{"compound": "Cu3Sr", "space_group": "#12", "method": "DFT-r2SCAN", "mean density of states in a window of roughly ±0.4 eV centred on E_F [states/eV per atom]": 0.430}
{"compound": "As3BiLi4Mg4", "space_group": "#215", "method": "GW (G₀W₀@r²SCAN)", "theoretical E_g [eV]": 1.46}
{"compound": "CuGeSr", "space_group": "#198", "system": "(001) face, 9.7 Å thin film", "method": "DFT-PBEsol", "specific surface energy [J/m2]": 0.90}
{"compound": "AlNiTi2", "space_group": "#139", "system": "(100) face, 10.3 Å thin film", "method": "DFT-r2SCAN", "vacuum work function [eV]": 4.13}
{"compound": "Cu5O8Zn", "space_group": "#216", "system": "neutral oxygen monovacancy (next to 4 Cu), 28 atoms/cell", "method": "N12", "mean density of states in a window of roughly ±0.4 eV centred on E_F [states/eV per atom]": 0.615, "near-E_F spin polarization [%]": 9.58, "net spin magnetisation per cell [μB]": 8.982, "largest atomic spin magnetic moment [μB]": 0.688}
{"compound": "GeSi3", "space_group": "#59", "system": "(100) face, hydrogen-terminated film, 9.7 Å thick", "method": "HISS", "EA [eV]": 3.23}
{"compound": "CoRhW2", "space_group": "#139", "method": "r²SCAN+rVV10", "mean density of states in a window of roughly ±0.4 eV centred on E_F [states/eV per atom]": 0.532}
{"compound": "Heusler AlCu2Ti", "system": "titanium-site rhenium, 1 out of 8", "method": "OFR2", "mean density of states in a window of roughly ±0.4 eV centred on E_F [states/eV per atom]": 0.524}
{"compound": "Mo6V", "space_group": "#166", "system": "(10-11) face, 11.2 Å thin film", "method": "HSE12s", "theoretical E_g [eV]": 0.00}
{"compound": "Sc2S3", "space_group": "R-3c", "method": "DFT-HSE06", "ΔE_f [eV per atom]": -2.14, "measured": "Sc2S3 (Fddd): formation enthalpy = -1171.5 kJ/mol (298 K)"}
{"compound": "ScZnGaAl", "space_group": "Pmmm", "system": "neutral C interstitial, 32-atom cell, from the pure elements", "method": "DFT-PBEsol", "defect formation enthalpy ΔH_f [eV]": 1.01}
{"compound": "F6MnTi", "space_group": "#225", "method": "DFT-PBEsol", "G_VRH [GPa]": 29.59, "VRH-averaged elastic modulus E [GPa]": 79.09, "elastic constant C11 [GPa]": 177.2, "elastic constant C12 [GPa]": 32.30, "elastic constant C44 [GPa]": 14.60, "largest atomic spin magnetic moment [μB]": 4.304}
{"compound": "RaAgPoF", "space_group": "P4/nmm", "system": "(101) surface, 8.4 Å film", "method": "DFT-HSE06", "theoretical minimum direct band gap [eV]": 0.968}
{"compound": "SrNi2Ge2", "space_group": "I4/mmm", "system": "(101) surface, 3.8 Å film", "method": "DFT-HSE06", "remark": "doubtful: it includes the strain energy of another functional's geometry", "specific surface energy [J/m2]": 0.99}
{"compound": "AuSn", "space_group": "#62", "system": "(001) face, 11.1 Å thin film", "method": "DFT-PBEsol", "specific surface energy [J/m2]": 0.71}
{"compound": "BiSbSeTe2", "space_group": "#8", "system": "atomically thin sheet, 1-layer slab", "method": "vdW-DF", "valence band maximum below the vacuum level [eV]": 5.11}